Simulation summary

compound  symmetry  system  theory  remark  result
rhombohedral Hf3Ti4TaN8  R-3m  point defect V(Ti)^{0} (site 1 of 2), 32 atoms per supercell, pure elements as reference  PBEsol  -  E_form 2.61 eV
triclinic NbMo3Se6Te2  P1  point defect Cl(Se) (site 1 of 6), 1 of 12 replaced  r²SCAN+D3(BJ)  -  a-axis lattice constant 3.361 Å; b 5.873 Å; c-axis lattice parameter 13.72 Å; mean distance between the dopant and its 3 nearest neighbours 2.506 Å; change in cell volume per atom -1.020 %
LaGa2Ge2  P-3m1  (11-20) surface, 4.4 Å film  PBEsol  doubtful  DOS near EF (about ±0.2 eV) 0.367 states/eV per atom
orthorhombic Ga5PSb4  Imm2  (1 0 0) surface plane, slab thickness = 8.5 Å  MGGAC  -  valence band maximum below the vacuum level 5.34 eV